r2SCAN gives orthorhombic Ni2Ge (at the r2SCAN equilibrium geometry, lattice constants ordered b < a < c) a Sharvin conductance per unit area through the (001) plane of 0.563 ×10¹⁵ S/m², a Sharvin conductance per unit area through the (100) plane of 0.642 ×10¹⁵ S/m², a Sharvin conductance per unit area through the (010) plane of 0.610 ×10¹⁵ S/m², a Sharvin conductance per unit area through the (110) plane of 0.639 ×10¹⁵ S/m², a Sharvin conductance per unit area through the (101) plane of 0.632 ×10¹⁵ S/m² and a Sharvin conductance per unit area through the (011) plane of 0.604 ×10¹⁵ S/m².

HSE06 gives Hf4NiP in P4/mcc (r²SCAN geometry) a Sharvin conductance per unit area through the (001) plane of 0.465 ×10¹⁵ S/m², a Sharvin conductance per unit area through the (100) plane of 0.327 ×10¹⁵ S/m², a Sharvin conductance per unit area through the (110) plane of 0.332 ×10¹⁵ S/m², a Sharvin conductance per unit area through the (101) plane of 0.430 ×10¹⁵ S/m² and a Sharvin conductance per unit area through the (111) plane of 0.411 ×10¹⁵ S/m².

r2SCAN + SOC gives Pt3Sb in I4/mmm (r²SCAN geometry) a Sharvin conductance per unit area through the (001) plane of 0.0703 ×10¹⁵ S/m², a Sharvin conductance per unit area through the (100) plane of 0.145 ×10¹⁵ S/m², a Sharvin conductance per unit area through the (110) plane of 0.157 ×10¹⁵ S/m², a Sharvin conductance per unit area through the (101) plane of 0.143 ×10¹⁵ S/m² and a Sharvin conductance per unit area through the (111) plane of 0.155 ×10¹⁵ S/m².

LAK predicts that PtBi2 in P31m (r²SCAN geometry) (remark: without dispersion, so weakly bound layers or chains may lie too far apart) has a Sharvin conductance per unit area through the (0001) plane of 0.273 ×10¹⁵ S/m², a Sharvin conductance per unit area through the (10-10) plane of 0.235 ×10¹⁵ S/m², a Sharvin conductance per unit area through the (11-20) plane of 0.241 ×10¹⁵ S/m² and a Sharvin conductance per unit area through the (10-11) plane of 0.269 ×10¹⁵ S/m².

r2SCAN gives FeB-type HfSi (remark: not checked against measurements) a Sharvin conductance per unit area through the (111) plane of 0.242 ×10¹⁵ S/m² and a direction-averaged specific Sharvin conductance of 0.237 ×10¹⁵ S/m².

RPBE gives Cu3Sn in P63/mmc (remark: not checked against measurements) a Sharvin conductance per unit area through the (0001) plane of 0.689 ×10¹⁵ S/m², a Sharvin conductance per unit area through the (10-10) plane of 0.692 ×10¹⁵ S/m², a Sharvin conductance per unit area through the (11-20) plane of 0.710 ×10¹⁵ S/m², a Sharvin conductance per unit area through the (10-11) plane of 0.723 ×10¹⁵ S/m² and a direction-averaged specific Sharvin conductance of 0.712 ×10¹⁵ S/m².

r2SCAN + SOC gives YCu in Pm-3m (r²SCAN geometry) a Sharvin conductance per unit area through the (001) plane of 0.600 ×10¹⁵ S/m², a Sharvin conductance per unit area through the (110) plane of 0.664 ×10¹⁵ S/m² and a Sharvin conductance per unit area through the (111) plane of 0.695 ×10¹⁵ S/m².

r2SCAN predicts that CaAg2Ge2 in I4/mmm (remark: not checked against measurements) has a Sharvin conductance per unit area through the (001) plane of 0.558 ×10¹⁵ S/m², a Sharvin conductance per unit area through the (100) plane of 0.422 ×10¹⁵ S/m², a Sharvin conductance per unit area through the (110) plane of 0.441 ×10¹⁵ S/m², a Sharvin conductance per unit area through the (101) plane of 0.450 ×10¹⁵ S/m², a Sharvin conductance per unit area through the (111) plane of 0.445 ×10¹⁵ S/m² and a direction-averaged specific Sharvin conductance of 0.479 ×10¹⁵ S/m².

PBEsol predicts that L12 Al3Lu in Pm-3m (remark: not checked against measurements) has a Sharvin conductance per unit area through the (001) plane of 0.602 ×10¹⁵ S/m², a Sharvin conductance per unit area through the (110) plane of 0.598 ×10¹⁵ S/m², a Sharvin conductance per unit area through the (111) plane of 0.574 ×10¹⁵ S/m² and a direction-averaged specific Sharvin conductance of 0.595 ×10¹⁵ S/m².

HSE06 gives CaPb3 in Pm-3m (r²SCAN geometry) (remark: the lattice has imaginary phonons at 295 K in one or more functionals) a Sharvin conductance per unit area through the (001) plane of 0.309 ×10¹⁵ S/m², a Sharvin conductance per unit area through the (110) plane of 0.334 ×10¹⁵ S/m² and a Sharvin conductance per unit area through the (111) plane of 0.339 ×10¹⁵ S/m².

HSE06 gives CaAuSn in Imm2 (structure optimized with r2SCAN, axes chosen so that c > b > a) a Sharvin conductance per unit area through the (111) plane of 0.266 ×10¹⁵ S/m².

LAK gives Au2TiAl in Fm-3m (remark: not checked against measurements; the lattice has imaginary phonons at 295 K in one or more functionals) a Sharvin conductance per unit area through the (001) plane of 0.535 ×10¹⁵ S/m², a Sharvin conductance per unit area through the (110) plane of 0.552 ×10¹⁵ S/m², a Sharvin conductance per unit area through the (111) plane of 0.587 ×10¹⁵ S/m² and a direction-averaged specific Sharvin conductance of 0.559 ×10¹⁵ S/m².

r2SCAN predicts that Al5W in P6322 (r²SCAN geometry) has a Sharvin conductance per unit area through the (0001) plane of 0.281 ×10¹⁵ S/m², a Sharvin conductance per unit area through the (10-10) plane of 0.319 ×10¹⁵ S/m², a Sharvin conductance per unit area through the (11-20) plane of 0.325 ×10¹⁵ S/m² and a Sharvin conductance per unit area through the (10-11) plane of 0.306 ×10¹⁵ S/m².

r2SCAN predicts that NaLi5Sn4 in R3m (r2SCAN structure) has a Sharvin conductance per unit area through the (0001) plane of 0.183 ×10¹⁵ S/m², a Sharvin conductance per unit area through the (10-10) plane of 0.205 ×10¹⁵ S/m², a Sharvin conductance per unit area through the (11-20) plane of 0.208 ×10¹⁵ S/m² and a Sharvin conductance per unit area through the (10-11) plane of 0.203 ×10¹⁵ S/m².

r2SCAN gives FeB-type TiB (remark: not checked against measurements) a Sharvin conductance per unit area through the (111) plane of 0.851 ×10¹⁵ S/m² and a direction-averaged specific Sharvin conductance of 0.714 ×10¹⁵ S/m².

r2SCAN predicts that ZrGeTe in P4/nmm (r²SCAN geometry) has a Sharvin conductance per unit area through the (001) plane of 0.0742 ×10¹⁵ S/m², a Sharvin conductance per unit area through the (100) plane of 0.302 ×10¹⁵ S/m², a Sharvin conductance per unit area through the (110) plane of 0.279 ×10¹⁵ S/m², a Sharvin conductance per unit area through the (101) plane of 0.286 ×10¹⁵ S/m² and a Sharvin conductance per unit area through the (111) plane of 0.271 ×10¹⁵ S/m².

PBEsol predicts that TaPd2 in Immm (structure optimized with r2SCAN, axes chosen so that c > b > a) has a Sharvin conductance per unit area through the (001) plane of 0.493 ×10¹⁵ S/m², a Sharvin conductance per unit area through the (100) plane of 0.943 ×10¹⁵ S/m², a Sharvin conductance per unit area through the (010) plane of 0.901 ×10¹⁵ S/m², a Sharvin conductance per unit area through the (110) plane of 0.923 ×10¹⁵ S/m², a Sharvin conductance per unit area through the (101) plane of 0.925 ×10¹⁵ S/m² and a Sharvin conductance per unit area through the (011) plane of 0.844 ×10¹⁵ S/m².

TASK predicts that Cd3In in Pm-3m (remark: not checked against measurements; the lattice has imaginary phonons at 295 K in one or more functionals) has a Sharvin conductance per unit area through the (001) plane of 0.881 ×10¹⁵ S/m², a Sharvin conductance per unit area through the (110) plane of 0.876 ×10¹⁵ S/m², a Sharvin conductance per unit area through the (111) plane of 0.865 ×10¹⁵ S/m² and a direction-averaged specific Sharvin conductance of 0.873 ×10¹⁵ S/m².

r2SCAN predicts that Sr2Pd in Pnma (at the r2SCAN equilibrium geometry, lattice constants ordered b < a < c) has a Sharvin conductance per unit area through the (111) plane of 0.171 ×10¹⁵ S/m².

PBEsol gives CrB-type YSi (r2SCAN-relaxed structure, c < a < b) a Sharvin conductance per unit area through the (001) plane of 0.702 ×10¹⁵ S/m², a Sharvin conductance per unit area through the (100) plane of 0.199 ×10¹⁵ S/m², a Sharvin conductance per unit area through the (010) plane of 0.293 ×10¹⁵ S/m², a Sharvin conductance per unit area through the (110) plane of 0.217 ×10¹⁵ S/m², a Sharvin conductance per unit area through the (101) plane of 0.543 ×10¹⁵ S/m² and a Sharvin conductance per unit area through the (011) plane of 0.665 ×10¹⁵ S/m².

r2SCAN predicts that MgPt5As in P4/mmm (r²SCAN geometry) has a Sharvin conductance per unit area through the (001) plane of 0.421 ×10¹⁵ S/m², a Sharvin conductance per unit area through the (100) plane of 0.453 ×10¹⁵ S/m², a Sharvin conductance per unit area through the (110) plane of 0.463 ×10¹⁵ S/m², a Sharvin conductance per unit area through the (101) plane of 0.458 ×10¹⁵ S/m² and a Sharvin conductance per unit area through the (111) plane of 0.465 ×10¹⁵ S/m².

r2SCAN predicts that TaBe3 in R-3m (r²SCAN geometry) has a Sharvin conductance per unit area through the (0001) plane of 0.374 ×10¹⁵ S/m², a Sharvin conductance per unit area through the (10-10) plane of 0.425 ×10¹⁵ S/m², a Sharvin conductance per unit area through the (11-20) plane of 0.420 ×10¹⁵ S/m² and a Sharvin conductance per unit area through the (10-11) plane of 0.423 ×10¹⁵ S/m².

LAK predicts that BaZnGe in P63/mmc (r2SCAN structure) has a Sharvin conductance per unit area through the (0001) plane of 0.0579 ×10¹⁵ S/m², a Sharvin conductance per unit area through the (10-10) plane of 0.103 ×10¹⁵ S/m², a Sharvin conductance per unit area through the (11-20) plane of 0.103 ×10¹⁵ S/m² and a Sharvin conductance per unit area through the (10-11) plane of 0.0990 ×10¹⁵ S/m².

HSE06 predicts that B19 MoIr in Pmma (remark: not checked against measurements) has a Sharvin conductance per unit area through the (111) plane of 1.12 ×10¹⁵ S/m² and a direction-averaged specific Sharvin conductance of 1.08 ×10¹⁵ S/m².

HSE06 gives Y6Pt13Al4 in Im-3m (r²SCAN geometry) a Sharvin conductance per unit area through the (001) plane of 0.239 ×10¹⁵ S/m², a Sharvin conductance per unit area through the (110) plane of 0.239 ×10¹⁵ S/m² and a Sharvin conductance per unit area through the (111) plane of 0.240 ×10¹⁵ S/m².

LAK gives L10 PtCd (remark: not checked against measurements) a Sharvin conductance per unit area through the (001) plane of 0.753 ×10¹⁵ S/m², a Sharvin conductance per unit area through the (100) plane of 0.659 ×10¹⁵ S/m², a Sharvin conductance per unit area through the (110) plane of 0.604 ×10¹⁵ S/m², a Sharvin conductance per unit area through the (101) plane of 0.670 ×10¹⁵ S/m², a Sharvin conductance per unit area through the (111) plane of 0.644 ×10¹⁵ S/m² and a direction-averaged specific Sharvin conductance of 0.665 ×10¹⁵ S/m².

RPBE predicts that β1-NiZn in P4/mmm (remark: not checked against measurements) has a Sharvin conductance per unit area through the (001) plane of 1.00 ×10¹⁵ S/m², a Sharvin conductance per unit area through the (100) plane of 0.667 ×10¹⁵ S/m², a Sharvin conductance per unit area through the (110) plane of 0.577 ×10¹⁵ S/m², a Sharvin conductance per unit area through the (101) plane of 0.745 ×10¹⁵ S/m², a Sharvin conductance per unit area through the (111) plane of 0.700 ×10¹⁵ S/m² and a direction-averaged specific Sharvin conductance of 0.736 ×10¹⁵ S/m².

HSE06 gives Nb5Pt3O in P63/mcm (r2SCAN structure) a Sharvin conductance per unit area through the (0001) plane of 0.468 ×10¹⁵ S/m², a Sharvin conductance per unit area through the (10-10) plane of 0.253 ×10¹⁵ S/m², a Sharvin conductance per unit area through the (11-20) plane of 0.253 ×10¹⁵ S/m² and a Sharvin conductance per unit area through the (10-11) plane of 0.417 ×10¹⁵ S/m².

LAK gives BaPtGe3 in I4mm (r2SCAN structure) a Sharvin conductance per unit area through the (001) plane of 0.348 ×10¹⁵ S/m², a Sharvin conductance per unit area through the (100) plane of 0.441 ×10¹⁵ S/m², a Sharvin conductance per unit area through the (110) plane of 0.434 ×10¹⁵ S/m², a Sharvin conductance per unit area through the (101) plane of 0.435 ×10¹⁵ S/m² and a Sharvin conductance per unit area through the (111) plane of 0.431 ×10¹⁵ S/m².

r2SCAN + SOC predicts that Hf5Sn3 in P63/mcm (r²SCAN geometry) has a Sharvin conductance per unit area through the (0001) plane of 0.344 ×10¹⁵ S/m², a Sharvin conductance per unit area through the (10-10) plane of 0.213 ×10¹⁵ S/m², a Sharvin conductance per unit area through the (11-20) plane of 0.211 ×10¹⁵ S/m² and a Sharvin conductance per unit area through the (10-11) plane of 0.309 ×10¹⁵ S/m².

r2SCAN + SOC predicts that L12 ScPt3 (r²SCAN geometry) has a Sharvin conductance per unit area through the (001) plane of 0.683 ×10¹⁵ S/m², a Sharvin conductance per unit area through the (110) plane of 0.689 ×10¹⁵ S/m² and a Sharvin conductance per unit area through the (111) plane of 0.719 ×10¹⁵ S/m².

LAK predicts that Ti2CS in P63/mmc (r2SCAN structure) has a Sharvin conductance per unit area through the (0001) plane of 0.211 ×10¹⁵ S/m², a Sharvin conductance per unit area through the (10-10) plane of 0.277 ×10¹⁵ S/m², a Sharvin conductance per unit area through the (11-20) plane of 0.280 ×10¹⁵ S/m² and a Sharvin conductance per unit area through the (10-11) plane of 0.276 ×10¹⁵ S/m².